ZnO (space group No. 186), N replacing O at a screw-type threading dislocation with a c-type Burgers vector, b = [0001], u = [0001], lowest-energy core of those found, linear defect density 1/(10.4 Å)
functional: DFT-r2SCAN
remark: not checked against measurements
ε(+2/+1) − E$_{VBM}$,bulk at the core: 0.53 eV
ε(+1/-1) − E$_{VBM}$,bulk at the core: 0.89 eV
charge transition level ε(0/-1) in the bulk, relative to the VBM: 0.63 eV

CH$_{3}$CHC(O)CHCHCHCH* + O* → CH$_{3}$CHC(O)CHCHCHC* + OH* step on the (111) surface of Ir
functional: RPBE//rev-vdW-DF2
remark: not checked against measurements
reaction energy with each species adsorbed separately: 0.21 eV

bare Ru(0001), ordered monolayer of the carboxylic acid C9H18O2 (R-COOH → RCOO* + ½ H2, R = octyl), 5.29 molecules per nm², 1 per cell
functional: optB88-vdW on rev-vdW-DF2 geometries
remark: not checked against measurements
average reaction energy per adsorbate (uncoated surface and gas as reference, negative = favourable): -2.23 eV

NiSi (space group No. 62), freestanding (010) thin film (t = 2.34 nm), 14-monolayer film, J ∥ [001], 300 K
functional: PBEsol on rescaled r²SCAN geometries
remark: not checked against measurements
ballistic conductance per unit width at E − E$_{F}$ = -0.2 eV: 11.8 G₀/nm
ballistic conductance per unit width at E − E$_{F}$ = -0.1 eV: 12.4 G₀/nm
ballistic conductance per unit width at E − E$_{F}$ = +0.1 eV: 12.6 G₀/nm
ballistic conductance per unit width at E − E$_{F}$ = +0.2 eV: 13.7 G₀/nm

Hf$_{2}$Si$_{2}$O$_{5}$N$_{2}$ with an amorphous structure, reaction Hf-O + H2O → Hf-OH + H-O of one molecule with one Hf-O bond, one site chosen for a low TS energy: bond length 2.02 Å, Hf under attack bound to 3 O and 2 N, departing O bound to 3 Hf at 122° and 133° from the bond
functional: r²SCAN+rVV10
remark: this method missed its lab check on reaction energies; a learned potential made the glass; other bonds change too; the search is unsure in glasses with a metal; the attacked bond doesn't fully break
Gibbs free energy of reaction at 25 °C with each gas at 1 bar: -1.51 eV
Gibbs free energy of reaction at 400 °C with each gas at 1 bar: -0.87 eV
Gibbs free energy of reaction at 900 °C with each gas at 1 bar: -0.06 eV

removal of one iodine atom from an isolated MgClI molecule to leave MgCl
functional: r²SCAN-D4//ωB97X-D3(BJ)
remark: not checked against measurements
bond cleavage energy at 0 K: 3.35 eV

C$_{2}$H$_{2}$ on Co(0001)
functional: detailed balance with unit sticking on optB88-vdW//rev-vdW-DF2
remark: the same calculation in rev-vdW-DF2 missed its lab check on binding energies
log10 of the desorption rate constant in s⁻¹ at 200 °C: -12.1
log10 of the desorption rate constant in s⁻¹ at 300 °C: -7.1
log10 of the desorption rate constant in s⁻¹ at 400 °C: -3.5

fluorine-terminated rutile SnO$_{2}$(110) at 9.3 F nm⁻², top Sn atom (originally bonded to 5 O and 1 F) carrying 2 acac (the surface has 2 F fewer), cell area 1.29 nm²
functional: r²SCAN+rVV10
remark: a state may be metastable; sensitive to the slab's thickness
Bader partial charge on the tin atom: 2.66 e
sum of the Bader charges of the ligands: -1.22 e
outward atomic displacement of Sn: 0.26 Å
minimum Sn-surface bond length: 2.09 Å
remaining back-bond count of the Sn atom to the surface: 5

polar o-phase (Pca21) ZrO$_{2}$ (010) film with 6 layers of metal ions and vacuum on both sides, polar axis along c, 1 HCl adsorbed on each surface per 27 Å² cell
functional: HSE06 on r²SCAN+rVV10 geometries
remark: not checked against measurements; sensitive to the arrangement of H
absolute vacuum-level difference between the two surfaces: 0.00 eV
IP − IP_bare (each from the bulk valence band edge and averaged over both faces): 0.64 eV

N on O's site in amorphous In-Ga-Zn oxide (In:Ga:Zn = 2:1:3), at an O site originally bonded to Zn at 1.88 Å, Zn at 1.92 Å, In at 2.04 Å
functional: DFT-r2SCAN
remark: a learned potential made the glass; not checked against measurements, and a related check on crystals missed; a single hole may be bound too weakly; one site in one model; includes a lasting rearrangement of the glass
U_eff: -0.05 eV

gaseous SbClBr, name: bromochloroantimony
functional: ωB97M-V//ωB97X-D3(BJ)
remark: not checked against measurements; a ground state's spin is unsure
EA_adiab: 1.88 eV
vertical detachment energy of the anion: 3.57 eV

wurtzite AlN (space group P63mc), Fe on Al's site, charge -1, 4 unpaired electrons, no free-carrier scattering, 1e20 defects/cm³, averaged over directions
functional: r²SCAN + T-matrix and Boltzmann transport
remark: this method missed its lab check on dopants that give free carriers; the defect's scattering is probably a little low; leaves out scattering by the defect's spin or reorientation
lattice thermal conductivity κ$_{L}$ at room temperature including only the force-constant perturbation of the defect: 196 W m-1 K-1

Hf7P4 (space group C2/m)
functional: rev-vdW-DF2
remark: not checked against measurements
ΔG$_{f}$ at T = 200 °C (harmonic, reference states: solid Hf, black P): -1.069 eV atom⁻¹
ΔG$_{f}$ at T = 300 °C (harmonic, reference states: solid Hf, black P): -1.065 eV atom⁻¹
ΔG$_{f}$ at T = 400 °C (harmonic, reference states: solid Hf, black P): -1.060 eV atom⁻¹

amorphous Si$_{3}$N$_{4}$ surface with 4.3 NH$_{2}$ nm⁻² and 4.3 NH nm⁻², reaction N-H* + HfCl4 → N-HfCl3* + HCl at a full inhibitor layer of benzoic acid (bound by PhCOOH + NH2* → C7H5O2* + NH3; 4.3 per nm²), supercell area 1.16 nm², p$_{gas}$ = 10 Pa
functional: transition-state theory on ωB97M-V//r²SCAN+rVV10
remark: not checked against measurements; from a constrained structure, not a true saddle; its edge-sharing tetrahedra may be unusually reactive; one patch of a glass that a learned potential made; the final products' energy is unknown; the slab has a lower form; with estimated vibrations
log10 of the net turnover frequency in s⁻¹ at 150 °C, neglecting competing reactions: -31.6
log10 of the net turnover frequency in s⁻¹ at 250 °C, neglecting competing reactions: -26.0
log10 of the net turnover frequency in s⁻¹ at 350 °C, neglecting competing reactions: -22.1

amorphous HfO$_{2}$ surface with an OH density of 6.7 nm⁻², reaction [C4H9S]* + Hf(NEtMe)4 → NEtMe* + [C4H9S]Hf(NEtMe)3 (Hf(NEtMe)4 = tetrakis(ethylmethylamido)hafnium) at a full inhibitor layer of butanethiol (bound by BuSH + OH* → C4H9S* + H2O; 3.3 per nm²), supercell area of 1.19 nm²
functional: HSE06-D3(BJ)//r²SCAN+rVV10
remark: not checked against measurements; one patch of a glass that a learned potential made
ΔE$_{rxn}$ (separated reactants → adsorbed products): -0.50 eV
reaction energy to the fully separated products, referenced to the separated reactants: 0.21 eV

rutile TiO2, (001) film strained 50% of the way to the lattice of RuO2, space group P42/mnm, the ideal rutile cell's axes a ≤ b, single domain at 0 K and fixed strain
functional: r²SCAN+rVV10 with PBEsol's Born charges and ε∞
remark: this method missed its lab check; functionals disagree over twofold along one direction; undoped rutile TiO2 comes out much too soft
mean zero-frequency dielectric permittivity ε(0): 224
static k value in the film thickness direction: 300
static κ along the a axis: 186
b-axis static k value: 186
static relative permittivity along the c axis: 300